tetragonal Ti2PdPt (space group P4/mmm, #123) by r2SCAN → E_f -0.77 eV/atom
Sr2SiS4 (space group P21/m) by r2SCAN → electron effective mass for density of states calculations 1.0 m₀, electron effective density of states (Nc) at 300 K 2.5e+19 cm^-3, gap to the next-higher conduction band 0.37 eV, m_h 1.3 m₀, m_h* (DOS) 2.2 m₀, effective density of states in the valence band at 300 K 8.4e+19 cm^-3
rhombohedral Bi2ZnZrO6 (space group R3, #146) by r²SCAN shifted to the HSE06 gap → E_onset (direct absorption, α = 1/μm) 4.39 eV, calculated onset–gap separation (E_onset − E_gap) 0.13 eV, E_onset (direct absorption, α = 10/μm) 4.47 eV, direct optical absorption coefficient α at λ = 589 nm 0.00 per μm, ideal solar cell efficiency for a 0.5 μm thick absorber with direct absorption only 0.0 %
C18H12MnN2O4 (space group P-1) by r²SCAN+rVV10 → magnetic moment per atom 0.00 μB per atom
orthorhombic Ca3Pd2Ge7 (space group Cmmm, #65) by r2SCAN → ε_2^inter(3 eV) 12, ε_2^inter(5 eV) 6.3
orthorhombic W2MnB2 (space group Immm, #71) by r2SCAN → bare conduction-electron plasma energy E_p 5.03 eV, minimum principal-axis bare plasma energy ħω_p,min 4.77 eV, α_s (opaque sample) 41 %, daylight transmission at 10 nm thickness 20 %, spectral width of the hyperbolic regime 0.00 eV, interband ε_2 averaged over 800–2500 nm 35
monoclinic Cs2KMn(CN)6 (space group P21/c, #14) by r2SCAN → elastic constant C11 19.1 GPa, elastic constant C12 15.6 GPa, elastic constant C13 10.9 GPa, elastic constant C22 28.0 GPa, elastic constant C23 10.1 GPa, elastic constant C33 25.4 GPa
tetragonal La2Ni3CuSn4 (space group P-4m2, #115) by r2SCAN → color coordinate L* 72, a* value -1, yellowness (b*) 4, C* value in CIELAB color space 4